formula & case & functional & remark & ⁷¹Ga quadrupolar coupling constant C_Q [MHz] & quadrupolar asymmetry parameter η$_{Q}$ \\
\hline
melt-quenched amorphous InGaZnO$_{4}$ (quench rate 3 K/ps) & Ga atom (neighbours O at 1.80, 1.81, 1.85, 2.14 and 2.23 Å; nearest metal Ga at 3.05 Å; 2.61 Å from the defect) at interstitial H (charge +1; as a hydroxyl; nearest metals Ga at 2.3 Å, Ga at 2.6 Å, In at 2.8 Å, In at 3.1 Å and In at 3.1 Å) & HSE06 on r2SCAN geometries & such values missed their lab check; a learned potential made the glass & 34.4 & 0.49 \\